First-principles data

InPb<sub>4</sub>Sb<sub>3</sub>O<sub>13</sub> (R3m) was studied in r2SCAN shifted to the HSE06 gap, where its calculated optical absorption onset relative to E<sub>g</sub> equals 0.61 eV, its direct absorption onset at α = 10 μm⁻¹ equals 3.94 eV, its α<sub>direct</sub> at λ = 589 nm equals 0.00 per μm and its ideal solar cell efficiency for a 0.5 μm thick absorber with direct absorption only equals 4.7 %.
Within r2SCAN+rVV10 shifted to the HSE06 gap, NpSr<sub>2</sub>Rb<sub>3</sub>S<sub>6</sub> (C2/m) is found to have a calculated optical absorption onset relative to E<sub>g</sub> of 0.61 eV, a direct absorption onset at α = 10 μm⁻¹ of 2.88 eV, an α<sub>direct</sub> at λ = 589 nm of 0.11 per μm and an ideal solar cell efficiency for a 0.5 μm thick absorber with direct absorption only of 10.7 %.
Within r2SCAN shifted to the HSE06 gap, PtRb<sub>2</sub>F<sub>8</sub> (C2/m) is found to have a calculated optical absorption onset relative to E<sub>g</sub> of 0.02 eV, a direct absorption onset at α = 10 μm⁻¹ of 2.41 eV, an α<sub>direct</sub> at λ = 589 nm of 0.015 per μm and an ideal solar cell efficiency for a 0.5 μm thick absorber with direct absorption only of 10.4 %.
Within r2SCAN+rVV10 shifted to the HSE06 gap, NbBr<sub>3</sub> (P-1) is found to have a calculated optical absorption onset relative to E<sub>g</sub> of 0.09 eV, a direct absorption onset at α = 10 μm⁻¹ of 1.57 eV, an α<sub>direct</sub> at λ = 589 nm of 1.0 per μm and an ideal solar cell efficiency for a 0.5 μm thick absorber with direct absorption only of 27.8 %.